Simulation summary

crystal	space group	case	functional	remark	result
ZrTaSi	P4/nmm	V_Zr⁰, 24-atom cell, μi = μi(pure element)	HSE	doubtful: it includes the strain energy of another functional's geometry	defect formation energy 5.28 eV
InAlPSb	P3m1	P_Sb⁰, 36-atom cell, μi = μi(pure element)	r²SCAN	-	defect formation energy -0.84 eV
Ni4Al(001) surface	I4/m	7.1 Å slab	HSE	-	calculated band gap 0.00 eV
LuPtSn	P31m	Pt_Sn⁰, 27-atom cell, μi = μi(pure element)	SOGGA11	doubtful: it includes the strain energy of another functional's geometry	defect formation energy 0.38 eV
AgCd2AlS4(100) surface	I-42m	11.5 Å slab	HSE	-	ionization energy 6.98 eV
Sc3Pt2Ga3	P-62m	(10-10) surface, 12.2 Å film	mTASK	doubtful	work function 2.85 eV
FrLuS2	R-3m	-	r2SCAN+SOC	-	energy of formation -2.05 eV/atom
CaBi2SnO6	R3	V_O⁰ (3-fold site), 40-atom cell, μi = μi(pure element)	LDA	doubtful: it includes the strain energy of another functional's geometry	defect formation energy 4.20 eV